Simulation summary

- TiB2 in P6/mmm, Mn_i diffusion: PBEsol on r2SCAN geometries (remark: not checked against measurements) migration barrier (within the (001) plane) 0.38 eV, upper bound on the migration barrier (in all three dimensions) 1.99 eV
- RhAl in Pm-3m, Sc diffusing by the vacancy mechanism, occupying the Al lattice site, associated with a missing Al atom: PBEsol on r2SCAN geometries (remark: not checked against measurements; activation energies built on it missed their lab check) migration barrier (in all three dimensions) 2.23 eV, top of the highest hop in which the guest moves (above the lowest guest-vacancy pair) 2.23 eV
- Ni2Al3 in P-3m1, Cd diffusing by the vacancy mechanism, occupying the Al lattice site, associated with a missing Al atom: RPBE on r2SCAN geometries (remark: not checked against measurements; an upper bound; activation energies built on it missed their lab check) migration barrier (within the (001) plane) 0.99 eV, upper bound on the migration barrier (in all three dimensions) 1.41 eV, top of the highest hop in which the guest moves (above the lowest guest-vacancy pair) 0.48 eV
- cubic InP in F-43m, Ti_i diffusion, path: the lowest for long-range travel, charge +4: DFT-PBEsol migration barrier 2.10 eV
- NbSi2 in P6222, Mn_i diffusion: DFT-r2SCAN (remark: not checked against measurements) migration barrier (along [001]) 1.82 eV, migration barrier (in all three dimensions) 1.93 eV, solution energy at the highest saddle (against bulk Mn) 4.00 eV
- W in Pm-3n, Ca diffusing by the vacancy mechanism, occupying the W lattice site, associated with a missing W atom: optB86b-vdW on r2SCAN geometries (remark: not checked against measurements) migration barrier (along [010]) 3.94 eV, upper bound on the migration barrier (in all three dimensions) 4.51 eV, top of the highest hop in which the guest moves (above the lowest guest-vacancy pair) 3.64 eV, solute-vacancy binding energy (positive if they attract) 1.93 eV
- diffusion of the pair of substitutional Zn and a vacancy on Si sites in bulk MnP-type NiSi: DFT-PBEsol (remark: not checked against measurements) migration barrier 1.44 eV
- diffusion of the interstitial C along the coincidence interface of C54 TiSi2(001) with Ti-terminated TiN(111), supercell of 7:19 surface unit cells, 4.2° in-plane rotation, -3.1% and -3.6% strain applied to TiN, indexed with a < b < c: DFT-r2SCAN (remark: this method missed its lab check; an idealized interface; the host has moments that may be an artifact; not relaxed in its magnetic state; the interface was relaxed in a higher electronic state) migration barrier (along [110]) 1.73 eV, migration barrier (in the plane, perpendicular to [110]) 1.73 eV, migration barrier in the easiest direction minus the bulk's 0.75 eV, migration barrier in the easiest direction minus the bulk's, plus the segregation energy -1.71 eV
- Ti2AlC in P63/mmc, Be migration by the interstitial mechanism: RPBE on r2SCAN geometries (remark: not checked against measurements) migration barrier (within the (001) plane) 0.74 eV, upper bound on the migration barrier (in all three dimensions) 3.88 eV, solution energy at the highest saddle (against bulk Be) 1.12 eV
- OsAl in Pm-3m, Ni diffusing by the vacancy mechanism, occupying the Al lattice site, associated with a missing Al atom: PBEsol on r2SCAN geometries (remark: not checked against measurements; an upper bound; activation energies built on it missed their lab check) migration barrier (in all three dimensions) 3.91 eV, top of the highest hop in which the guest moves (above the lowest guest-vacancy pair) 1.75 eV
- Nb2N in P-31m, K diffusing by the vacancy mechanism, occupying the Nb lattice site, associated with a missing Nb atom: optB86b-vdW on r2SCAN geometries (remark: not checked against measurements; activation energies built on it missed their lab check) migration barrier (within the (001) plane) 4.49 eV, upper bound on the migration barrier (in all three dimensions) 4.68 eV, top of the highest hop in which the guest moves (above the lowest guest-vacancy pair) 3.90 eV
- diffusion of the pair of substitutional C and a vacancy on Si sites in bulk C54 TiSi2: RPBE (remark: the same calculation in r2SCAN missed its lab check) migration barrier 1.11 eV
- IrO2 in P42/mnm, Fe_i diffusion: PBEsol on r2SCAN geometries (remark: not checked against measurements) migration barrier (along [001]) 0.37 eV, migration barrier (in all three dimensions) 1.98 eV, solution energy at the highest saddle (against bulk Fe) 2.79 eV
- diffusion of the pair of substitutional Ni and a vacancy on Si sites along the (114)[1-10] symmetric tilt grain boundary in C11b WSi2: DFT-r2SCAN (remark: not checked against measurements) migration barrier (along [1-10]) 1.94 eV, migration barrier (along [22-1]) 4.43 eV, migration barrier in the easiest direction minus the bulk's 1.41 eV
- VN in P-6m2, Ni migration by the vacancy mechanism, on N's site, paired with a vacancy of N: PBEsol on r2SCAN geometries (remark: not checked against measurements; a lower path may be missing; activation energies built on it missed their lab check) migration barrier (within the (001) plane) 3.00 eV, top of the highest hop in which the guest moves (above the lowest guest-vacancy pair) 3.00 eV
- Hf in P63/mmc, Ag diffusing by the vacancy mechanism, occupying the Hf lattice site, associated with a missing Hf atom: PBEsol on r2SCAN geometries (remark: not checked against measurements) migration barrier (within the (001) plane) 0.84 eV, upper bound on the migration barrier (in all three dimensions) 0.98 eV, top of the highest hop in which the guest moves (above the lowest guest-vacancy pair) 0.80 eV, solute-vacancy binding energy (positive if they attract) 0.07 eV
- TiSi in Pnma, Cu diffusing by the vacancy mechanism, Si-site substitution plus Si vacancy, b < c < a cell convention: DFT-r2SCAN (remark: not checked against measurements; an upper bound; activation energies built on it missed their lab check) migration barrier (along [010]) 2.97 eV, upper bound on the migration barrier (in all three dimensions) 2.99 eV
- Nb in Im-3m, Ag_i diffusion: optB86b-vdW on r2SCAN geometries (remark: not checked against measurements; activation energies built on it missed their lab check) migration barrier (in all three dimensions) 0.19 eV
- Al3Sc in Pm-3m, Ca diffusing by the vacancy mechanism, occupying the Al lattice site, associated with a missing Al atom: DFT-r2SCAN (remark: not checked against measurements; activation energies built on it missed their lab check) migration barrier (in all three dimensions) 1.53 eV, top of the highest hop in which the guest moves (above the lowest guest-vacancy pair) 1.53 eV
- ScAl in Pm-3m, V migration by the vacancy mechanism, on Sc's site, paired with a vacancy of Sc: DFT-r2SCAN (remark: not checked against measurements; the whole cell distorts, so it may depend on the cell's size; an upper bound; activation energies built on it missed their lab check) migration barrier (in all three dimensions) 1.54 eV, top of the highest hop in which the guest moves (above the lowest guest-vacancy pair) 1.46 eV
- Pd2Si in P-62m, In_i diffusion: optB86b-vdW on r2SCAN geometries (remark: not checked against measurements) migration barrier (along [001]) 2.74 eV, solution energy at the highest saddle (against bulk In) 3.35 eV
- WC in P-6m2, Ga diffusing by the vacancy mechanism, occupying the W lattice site, associated with a missing W atom: optB86b-vdW on r2SCAN geometries (remark: not checked against measurements; activation energies built on it missed their lab check) migration barrier (within the (001) plane) 3.31 eV, upper bound on the migration barrier (in all three dimensions) 4.12 eV, top of the highest hop in which the guest moves (above the lowest guest-vacancy pair) 0.76 eV
- Nb4N3 in I4/mmm, Cd migration by the vacancy mechanism, on Nb's site, paired with a vacancy of Nb: RPBE on r2SCAN geometries (remark: not checked against measurements; activation energies built on it missed their lab check) migration barrier (within the (001) plane) 3.46 eV, upper bound on the migration barrier (in all three dimensions) 4.03 eV, top of the highest hop in which the guest moves (above the lowest guest-vacancy pair) 2.04 eV
- V2AlC in P63/mmc, Ca diffusing by the vacancy mechanism, occupying the Al lattice site, associated with a missing Al atom: DFT-r2SCAN (remark: not checked against measurements; an upper bound; activation energies built on it missed their lab check) migration barrier (within the (001) plane) 0.75 eV, top of the highest hop in which the guest moves (above the lowest guest-vacancy pair) 0.08 eV
- Ta2C in P-3m1, Pt diffusing by the vacancy mechanism, occupying the Ta lattice site, associated with a missing Ta atom: DFT-r2SCAN (remark: not checked against measurements; activation energies built on it missed their lab check) migration barrier (within the (001) plane) 3.07 eV, upper bound on the migration barrier (in all three dimensions) 5.46 eV, top of the highest hop in which the guest moves (above the lowest guest-vacancy pair) 2.07 eV
- NbAl3 in I4/mmm, Hf diffusing by the vacancy mechanism, occupying the Al lattice site, associated with a missing Al atom: PBEsol on r2SCAN geometries (remark: not checked against measurements; an upper bound; activation energies built on it missed their lab check) migration barrier (within the (001) plane) 1.24 eV, upper bound on the migration barrier (in all three dimensions) 1.71 eV, top of the highest hop in which the guest moves (above the lowest guest-vacancy pair) 0.46 eV
- diffusion of the interstitial O along the coherent interface of C54 TiSi2(001) with O-terminated α-quartz SiO2(0001), supercell of 1:1 surface unit cells, 0.1° in-plane rotation, -2.9% and -3.4% strain applied to SiO2, indexed with a < b < c: DFT-PBEsol (remark: the same calculation in r2SCAN missed its lab check; an idealized interface) migration barrier (along [110]) 1.39 eV, migration barrier (in the plane, perpendicular to [110]) 1.39 eV, migration barrier in the easiest direction minus the bulk's 1.04 eV, migration barrier in the easiest direction minus the bulk's, plus the segregation energy -1.63 eV
- TiN in Fm-3m, Rh diffusing by the vacancy mechanism, occupying the N lattice site, associated with a missing N atom: optB86b-vdW on r2SCAN geometries (remark: not checked against measurements; activation energies built on it missed their lab check) migration barrier (in all three dimensions) 3.36 eV, top of the highest hop in which the guest moves (above the lowest guest-vacancy pair) 1.19 eV
- alpha-quartz GeO2 in P3121, Al migration by the interstitial mechanism, path: the lowest for long-range travel along one line, charge +3: DFT-HSE06 (remark: not checked against measurements) migration barrier 0.46 eV
- BN in F-43m, Ga_i diffusion, path: the lowest for long-range travel, charge +1: DFT-r2SCAN (remark: not checked against measurements) migration barrier 5.42 eV
- ZrC in Fm-3m, Cr diffusing by the vacancy mechanism, occupying the Zr lattice site, associated with a missing Zr atom: optB86b-vdW on r2SCAN geometries (remark: not checked against measurements; a lower path may be missing; activation energies built on it missed their lab check) migration barrier (in all three dimensions) 5.25 eV, top of the highest hop in which the guest moves (above the lowest guest-vacancy pair) 4.95 eV
- RuAl in Pm-3m, Zr migration by the vacancy mechanism, on Al's site, paired with a vacancy of Al: RPBE on r2SCAN geometries (remark: not checked against measurements; a structure wasn't relaxed in its final electronic state; an upper bound; activation energies built on it missed their lab check) migration barrier (in all three dimensions) 2.99 eV, top of the highest hop in which the guest moves (above the lowest guest-vacancy pair) 2.90 eV